FE Hf$_{0.5}$Zr$_{0.5}$O$_{2}$(111) (Pca2_1) between (111)-oriented platinum plates with no voltage across them, 6 cation planes thick, ordered alloy, fcc Pt strained to fit the film, abrupt single-domain model, polarization counted from cubic fluorite, with 1/2 N added for each outermost cation at its top interface, polarized toward the top interface by PBEsol with a finer k-mesh on r2SCAN+rVV10 geometries (remark: not checked against measurements; an electrode reconstructed; an electrode reconstructed in the reference capacitor; includes any change in the interface's reconstruction) -> energy change from the stoichiometric interface (relative to N2 at 0 K, uncorrected) 0.84 eV per N added
a shorted capacitor of wurtzite Al0.67Sc0.33N (0001) between Ru(0001) electrodes, 8 cation planes thick, ordered alloy with zigzag chains of the rarer cation, hcp Ru strained to fit the film, abrupt single-domain model, with 1 N added for each outermost cation at its top interface, polarized away from the top interface by RPBE on r2SCAN+rVV10 geometries (remark: not checked against measurements; includes any change in the interface's reconstruction) -> energy change from the stoichiometric interface (relative to N2 at 0 K, uncorrected) 0.97 eV per N added
a shorted capacitor of wurtzite Al0.67Sc0.33N (0001) between W(110) electrodes, 8 cation planes thick, ordered alloy with zigzag chains of the rarer cation, bcc W strained to fit the film, abrupt single-domain model, with 1 N added for each outermost cation at its top interface, polarized toward the top interface by PBEsol with a finer k-mesh on r2SCAN+rVV10 geometries (remark: not checked against measurements; includes any change in the interface's reconstruction) -> energy change from the stoichiometric interface (relative to N2 at 0 K, uncorrected) -1.86 eV per N added
a shorted capacitor of polar (Pca21) HfO2 (111) between Ru(0001) electrodes, 6 cation planes thick, hcp Ru strained to fit the film, abrupt single-domain model, polarization counted from cubic fluorite, with 1/2 N added for each outermost cation at its top interface, polarized away from the top interface by LDA on r2SCAN+rVV10 geometries (remark: not checked against measurements; includes any change in the interface's reconstruction) -> energy change from the stoichiometric interface (relative to N2 at 0 K, uncorrected) -0.85 eV per N added